DFT results

The (0001) surface of CrPt3 (space group P63/mmc) (11.2 Å film) was studied in HSE06 hybrid DFT (remark: doubtful: it includes the strain energy of another functional's geometry), where its γ_surf equals 1.6 J m-2.
Within HSE06 hybrid DFT, a neutral vacancy on the O sublattice (site 1 of 3) in a sheet of As2O3 (20-atom cell, O-rich) is found to have an E_form of 3.0 eV.
Within SevenNet-l3i5 (machine-learned potential), La3Si2CO9F3 (space group No. 38) (remark: doubtful: the cell and its end members may not have kept one structure) is found to have an energy of mixing ΔE_mix (reference states: LaCO3F and LaSiO3F, both in space group P-62m) of -0.385 meV atom⁻¹.
A (101)-oriented surface of PdAuIn4 intermetallic (space group No. 123) (14.9 Å film) was studied in DFT (PBEsol), where its vacuum work function equals 4.1 eV.
A sheet of indium telluride In2Te3 (space group No. 1) (1 layer) was studied in r²SCAN+D3(BJ), where its enthalpy of formation equals -0.3 eV atom⁻¹.
Co5RuNi6Cu3 intermetallic (space group No. 157) was studied in HSE06 hybrid DFT (remark: doubtful), where its energy of mixing ΔE_mix (reference states: Co2Ni2Cu and Ru2Ni2Cu, both in space group P-3m1) equals -13.97 meV atom⁻¹.
Within DFT (PBEsol), the neutral Cu self-interstitial in ZrCuSn intermetallic (space group No. 157) (27-atom cell, from the pure elements) is found to have an E_form of 1.6 eV.
A neutral Ge vacancy (6-fold site) in PdNi2Ge4 (space group R-3m) (28-atom cell) was studied in N12, where its electronic density of states near the Fermi level (within about 0.4 eV) equals 0.387 states/eV per atom.
A sheet of lithium zinc chloride LiZnCl3 (space group No. 36) (2 layers) was studied in r²SCAN+D3(BJ), where its hole effective mass (harmonic mean over directions) equals 4.448 m_e.
Within DFT (PBEsol), a neutral Bi interstitial in LaSnBi2 (space group P4/mmm) (32-atom cell, from the pure elements) is found to have an E_form of 1.8 eV.
the silver copper indium telluride AgCuIn2Te4 (space group No. 121) was studied in DFT (PBEsol), where its enthalpy of formation equals -0.2 eV atom⁻¹.
SrLaIr4Ge4 (space group P4/mmm) was studied in HSE06 hybrid DFT, where its electronic density of states near the Fermi level (within about 0.4 eV) equals 0.288 states/eV per atom.